Calculated properties

Formula & Case & Functional & Remark & E$_{b}$(H) referenced to H interstitial 4.7 Å inside a-InGaZnO$_{4}$, bound > 0, E$_{F}$ = midgap of a-InGaZnO$_{4}$ [eV] \\
\hline
oxygen-vacancy–hydrogen complex near the interface of an amorphous Al$_{2}$O$_{3}$ film on amorphous InGaZnO$_{4}$ & 2.5 Å into the a-InGaZnO$_{4}$ from interface 2 & HSE06 & one site in one model; a nearby site is lower; a lower state of another sort isn't counted; a lower structure may be missing; the passivant doesn't stay bonded at the defect; binding against interstitial H probably comes from the glass's unlike sites, not an attraction; includes a wider rearrangement of the stack; its depth differs with its charge; not checked against measurements & 0.56 \\